Calculated properties

compound & case & theory & remark & initial-state O 1s core-level binding energy shift relative to the O average in the defect-free film [eV] & initial-state contribution to the O 1s binding energy shift, referenced to the same atom with no defect present [eV] \\
\hline
a-InGaZnO$_4$ model prepared by cooling at 3 K/ps & O atom (bonded to 3 Ga; 2.87 Å from the defect) at an O vacancy holding one H (charge -1; as H on metal; the missing O was bonded to 1 In and 2 Ga; nearest metals Ga at 1.6 Å, In at 1.6 Å, Ga at 2.2 Å, In at 3.1 Å and Ga at 3.6 Å) & DFT (r2SCAN) & not checked against measurements; a learned potential made the glass; metals trap two of the electrons, and in HSE06 such forms are almost never as stable as charge +1; without the cell's charged background, about 0.2 eV higher per unit of positive charge; with the core hole its sign may differ & 0.55 & -0.27 \\